Computed values

ILa2Ni2 (P-6m2, #187) (r2SCAN structure) was studied in HSE06 (remark: without dispersion, so weakly bound layers or chains may lie too far apart), where its ballistic conductance per area (across the (0001) plane) equals 0.108 ×10¹⁵ S/m², its ballistic conductance per area (across the (10-10) plane) equals 0.366 ×10¹⁵ S/m², its ballistic conductance per area (across the (11-20) plane) equals 0.358 ×10¹⁵ S/m² and its ballistic conductance per area (across the (10-11) plane) equals 0.348 ×10¹⁵ S/m². Within a collision-limit estimate on ωB97M(2)//PBE0-D3(BJ), the gas-phase reaction ScCp2(SiMe3) → ScCp2 + SiMe3 (remark: not checked against measurements) is found to have a log10 of an upper bound on the high-pressure rate constant in s⁻¹ (200 °C) of -5.8, a log10 of an upper bound on the high-pressure rate constant in s⁻¹ (300 °C) of -1.4 and a log10 of an upper bound on the high-pressure rate constant in s⁻¹ (400 °C) of 1.7. gaseous FeOF2 (name: difluorooxoiron) was studied in binary-encounter-Bethe (BEB) theory on Hartree-Fock orbitals with an ωB97M-V threshold (remark: not checked against measurements; its ionization threshold is unsure; Hartree-Fock's electronic state may differ from DFT's), where its electron-impact ionization rate coefficient (Maxwellian electrons, kT = 2 eV) equals 1.6e-17 m³/s, its electron-impact ionization rate coefficient (Maxwellian electrons, kT = 3 eV) equals 2.4e-16 m³/s, its electron-impact ionization rate coefficient (Maxwellian electrons, kT = 5 eV) equals 2.7e-15 m³/s and its electron-impact ionization rate coefficient (Maxwellian electrons, kT = 10 eV) equals 2.2e-14 m³/s. Within LAK on r²SCAN geometries, an In atom (bonded to 5 O at 2.07 to 2.27 Å) in amorphous multicomponent oxide with In, Ga and Zn cations in a mole ratio of 4:2:3 (defect-free, quenched sample 4) (remark: such values missed their lab check, which had only other elements; a learned potential made the glass) is found to have a quadrupole coupling C_Q of ¹¹⁵In of 201 MHz.